Simulation summary

In3BSb4 (space group P4/mmm) / r2SCAN meta-GGA / formation energy: 0.34 eV/atom